DFT results

| Crystal | Space group | Case | Theory | N(E) within ~0.2 eV of EF [states/eV per atom] |
|---|---|---|---|---|
| Zr₃TeSe₅ | P31m, #157 | lattice fixed to that of Ti₃TeSe₅ | rVV10 | 0.256 |
| SrYSi | I4/mmm | on the lattice of SrYGa | r2SCAN | 0.785 |